Calculated properties

Compound  Method  Remark  Distance to the nearest Ga atom (at its lowest site) [Å]  Height above the clean surface's outermost atom (at its lowest site) [Å]  Bader charge (at its lowest site) [e]  Magnitude of its Hirshfeld spin moment (at its lowest site) [μB]
single adsorbed Ir atom on Ir(111) surface-alloyed with Ga to 25% of the top layer  r²SCAN+rVV10  the added element's arrangement is assumed  2.38  1.48  -0.27  0.46